DFT results

Within r2SCAN+rVV10, substitutional copper on the lead site (Cu_Pb) in rocksalt PbSe in Fm-3m, cubic is found to have a Bader charge of the Cu atom in charge state -1 of 0.37 e.